crystal	case	theory	remark	log10 of the zero-point-corrected reverse rate per second (at 125 °C)	log10 of the zero-point-corrected reverse rate per second (at 400 °C)
near-interface As dangling bond in Al<sub>2</sub>O<sub>3</sub>/In<sub>0.5</sub>Ga<sub>0.5</sub>As(110) with two As-Ga back bonds and one As-In back bond	1.1 Å into the In0.5Ga0.5As from interface 2, the lower (110) face of In0.5Ga0.5As against Al2O3, total charge 0, reaction: As-H → bare As + H in a nearby bond	HISS + transition-state theory with a kT/h prefactor	one path at one site in one model; the bonds that change differ from those named; the products have a lower arrangement; not checked against measurements	6.6	9.4
a Ge dangling bond (backed by three O) near the interface of GeO2 on Ge(001)	3.7 Å into the amorphous GeO2 from interface 2, total charge 0, reaction: Ge-H + HCl → Ge-Cl + H2	r2SCAN + transition-state theory with a kT/h prefactor	one path at one site in one model; an end point may not be fully relaxed; not checked against measurements	-12.1	-1.7